* CeMn3Cr4O12 (space group Im-3), U: 5, valence: 3: r²SCAN+U, with Ce³⁺ and U = 5 eV position of the highest filled 4f level by r2SCAN+U -1.3 eV, position of the lowest empty 4f level by r2SCAN+U 4.6 eV